Calculated properties

largely disordered Sc/amorphous ZrO2 interface, interfacial oxygen 7 nm⁻² by r2SCAN with HSE06 band edges (remark: a learned potential made the glass; doubtful) → p-type SBH 4.396 eV
TiN (100) [Fm-3m]/AgInTe2 (001) [I-42d] by r2SCAN+rVV10 (remark: this method failed a lab check: work of separation) → ideal work of separation (W_sep) 0.81 J/m2
Bi (0001) on top of TiO2 (101) (anatase type) by r2SCAN+rVV10 (remark: this method failed a lab check: a work of adhesion's change between two substrates) → separation work 0.39 J/m2, Wad (capped at 2γ_metal) 0.39 J/m2
Ti3InN (100) [Pm-3m]/IrO2 (110) [P4_2/mnm] by r2SCAN+rVV10 → ideal work of separation (W_sep) 5.02 J/m2, shortest interfacial contact distance 1.87 Å, work function of Ti3InN minus that of IrO2 -2.40 eV